Calculated properties

Task: estimate the hybrid DFT (HSE06) result for ZnPtBa [P6₃/mmc, No. 194].
Answer: near-Fermi-level density of states (DOS, window half-width ≈ 0.2 eV) 0.360 states/eV per atom, Hill-averaged shear modulus GH 22.29 GPa, Hill-averaged Young's modulus 58.68 GPa, single-crystal elastic constant C11 94.84 GPa, single-crystal elastic constant C12 54.55 GPa and single-crystal elastic constant C13 35.02 GPa

Q: What does PBEsol+DMFT give for hcp elemental ruthenium [P6₃/mmc, No. 194]?
A: The largest long-lived d-shell local moment in the paramagnetic state is 0.081 μ_B, the max. instantaneous d moment is 1.583 μ_B and the quasiparticle mass enhancement is 1.182.

Task: estimate the DD-PBE0+SOC result for 6H hexagonal perovskite Ta₂SrBa₃O₉.
Answer: calculated VBM–CBM gap 6.63 eV

Task: estimate the MACE-MPA-0 (machine-learned potential) result for AlGa₃AsP₃ [Pm, No. 6].
Answer: formation energy from the elements -0.45 eV/atom

Task: estimate the DFT (r2SCAN) result for Mg₃HgS₂Se₂ [Pmm2, No. 25].
Answer: me* 0.23 m_0

Task: estimate the r²SCAN+SOC result for Y₃Sb₂Te [P-3m1, No. 164].
Answer: calculated VBM–CBM gap 0.00 eV

Q: What does mBEEF give for NbCo₂Si₂ [I4/mmm, No. 139] ((100) plane strained biaxially by +1.6%)?
A: The V/N is 12.5 A^3/atom.

Q: What does DFT (r2SCAN) give for CoMn [Pm-3m, No. 221] (+3.6% biaxial strain parallel to (110), zero out-of-plane strain)?
A: The near-Fermi-level density of states (DOS, window half-width ≈ 0.2 eV) is 0.842 states/eV per atom, the mean magnitude of the group velocity on the Fermi surface is 3.337 10⁵ m/s, the spin polarisation near the Fermi level is 74.59 %, the largest local magnetic moment (spin contribution) is 3.214 μ_B, the strain energy Es is 40.19 meV/atom and the mean in-plane stress (negative in compression) is 14.09 GPa.